Computed values

Formula & Space group & Functional & Remark & Enthalpy of formation [eV per atom] \\
\hline
tetragonal Al4 Ti2 Y1 & I4/mmm, No. 139 & r2SCAN & - & -0.48 \\
Zr2Pt2S2Te5Se & Cm & LDA & doubtful: it includes the strain energy of another functional's geometry & -0.72 \\
monoclinic Ag1 B1 S1 Se1 & Cc, No. 9 & PBEsol & - & -0.15 \\
hexagonal Ag2 Sc1 Zn3 & P6/mmm, No. 191 & TM & - & -0.17 \\
Ag5Cu & Pmmm & AM05 & doubtful: it includes the strain energy of another functional's geometry & 0.06 \\
trigonal Mo1 S8 Sn1 W2 & P3m1, No. 156 & rVV10 & - & -0.66 \\
trigonal Ag1 La1 Li2 P2 & P$\bar{3}$m1, No. 164 & PET-OMat-S+D3(BJ) (machine-learned potential) & - & -0.89 \\
cubic Ag1 Sc1 Y1 Zn1 & F$\bar{4}$3m, No. 216 & PBEsol & - & -0.32 \\
Ta2Ti4C3 & P3m1 & PBEsol & - & -0.65 \\
cubic Co3 Mn4 Pd1 & Im$\bar{3}$m, No. 229 & r2SCAN+rVV10 & - & -0.19 \\
orthorhombic Al1 Ga3 N2 P2 & Cmm2, No. 35 & MS1 & - & -0.36 \\
MgCd4ZnTe6 & P3m1 & r2SCAN & - & -0.63 \\
orthorhombic Ge1 Pb1 Si1 Sn1 & I2$_{1}$2$_{1}$2$_{1}$, No. 24 & r2SCAN & - & 0.18 \\
orthorhombic As3 Cd2 Cs4 Mg2 P1 & Fmm2, No. 42 & PBEsol & - & -0.56 \\
Bi3AsSe3Te3 & R3m & PET-MAD-S 1.6+D3(BJ) (machine-learned potential) & - & -0.29 \\
HfMoSn & I4mm & PET-OMat-S (machine-learned potential) & - & -0.16 \\